First-principles data

r2SCAN+rVV10 (on a learned potential's structures, which DFT didn't relax again where its forces were small, with any size correction from that potential's own relaxations) predicts that KSn2Br5 (I4/mcm) has a Br vacancy migration barrier along the lowest-energy path of 0.324 eV.